DFT results

## bare C54-TiSi2(001) versus amorphous SiO2 with 4.1 OH per nm², initial uptake of dicarbonyl(cyclopentadienyl)(ethyl)ruthenium with no inhibitor, precursor at 10 Pa
transition-state theory on optB88-vdW//r2SCAN+rVV10 (no better than guessing on published processes) results
remark: r2SCAN+rVV10 missed its lab check on sticking probabilities; first steps on ideal surfaces, not a film's selectivity; one patch of a glass that a learned potential made; the slab has a lower form; this approach missed its lab check on selectivity; uptake on SiO2 is rough; uptake on TiSi2(001) may be too high
log10 of the uptake rate on TiSi2(001) over that on SiO2 (150 °C): 3.1
log10 of the uptake rate on TiSi2(001) over that on SiO2 (250 °C): 3.5
log10 of the uptake rate on TiSi2(001) over that on SiO2 (350 °C): 3.8